the aqueous cleavage of the Zr-O bond of Zr(OH)2F-OZr(OH)3 (a cluster model of ZrO2) by HF with H3O⁺, 3 further explicit waters, etchant at 1 mol/L, its parts already together, a path on which the metal first binds the new group by ωB97M-V/SMD//B3LYP-D4 (remark: this method missed its lab check; the metal has fewer neighbors than in many solids, so may react far more easily than its film; the metal may hold too few waters; ωB97M-V's barriers on metals are below measured ones; forms with a further bridge, which can be much lower, were left out) -> Gibbs energy barrier at 25 °C (largest rise from the reactants or any minimum reached first) 58.5 kJ/mol, log10 of the Eyring rate per bond in s⁻¹ (25 °C, 1 mol/L of preassociated etchant) 2.6
Si–C bond cleavage in the SiC or SiCO cluster model Si(CH$_{2}$SiH$_{3}$)$_{2}$(OH)-CH$_{2}$SiH$_{3}$ by F⁻ in aqueous solution, 3 extra explicit H2O, [etchant] = 1 M, direct, adduct-free alternative to the lowest pathway found by ωB97M-V/SMD//B3LYP-D4 (remark: this method missed its lab check) -> Gibbs energy barrier at 25 °C (largest rise from the reactants or any minimum reached first) 146.0 kJ/mol